Simulation summary

* tetragonal Cl₃Mg₂PSn (space group #123), sulfur dopant on a phosphorus site (SP), site fraction 1/4: PW91 density of states N(E) averaged over approximately E_F ± 0.4 eV 0.134 states/eV per atom
* monoclinic PtSSe (space group #12), free-standing 2D crystal, 2-layer: rev-vdW-DF2 calculated direct band gap 1.001 eV
* trigonal AlCaCuSb₂ (space group #156): MACE-MPA-0 (machine-learned potential) (remark: without LO-TO splitting) highest optical phonon frequency at Γ 291 cm-1
* PdIrGe (space group Pm): PET-OMat-S (machine-learned potential) V/N 15 Å^3/atom
* tetragonal Na₃O₄V (space group #121), tin dopant on a vanadium site (Sn_V), site fraction 1/4: r2SCAN energy of substitution 7.4 eV
* tetragonal CuTi₂ (space group #139): optB88-vdW density of states N(E) averaged over approximately E_F ± 0.4 eV 0.853 states/eV per atom
* trigonal MgS₂SeZn₂ (space group #156), phosphorus dopant on a selenium site (PSe), ε_biaxial = +1.5%, strain plane (0001) in the ordered-cell basis, doping level 1/4: PBE (remark: doubtful: the moment doesn't fit the electron count, so bands are partly filled on this k-mesh) net spin magnetisation per cell 0.554 Bohr magnetons, maximum spin magnetic moment on a single atom 0.116 Bohr magnetons
* B27 BFe, (001) surface, slab thickness = 8.0 Å: PBEsol work function Φ 4.7 eV; vs measured: BFe (Pnma): work function 3.6 eV
* monoclinic AlInN₃Sc (space group #9): PBEsol calculated bandgap 2.0 eV
* Pb4SeS3 (space group Pm-3m): PET-OMat-S (machine-learned potential) Hill shear modulus 24.87 GPa, polycrystalline Young's modulus (Hill) 63.70 GPa, alloy formation enthalpy from the Fm3̄m parent compounds PbS and PbSe 10.60 meV atom⁻¹, Voigt-Reuss-Hill Poisson ratio ν_VRH 0.281, aggregate compressional wave velocity V_P 3.302 km/s, isotropic aggregate V_S 1.824 km/s
* triclinic Ge₂Si (space group #2), neutral germanium vacancy defect (VGe) (site 2 of 4), 24 atoms per supercell: PBE+rVV10L calculated highest occupied to lowest unoccupied eigenvalue gap 0.000 eV
* monoclinic ordered Sc₀.₂₅Al₀.₇₅N (space group #8), (010) surface, slab thickness = 6.4 Å: optB88-vdW valence band maximum below the vacuum level 5.1 eV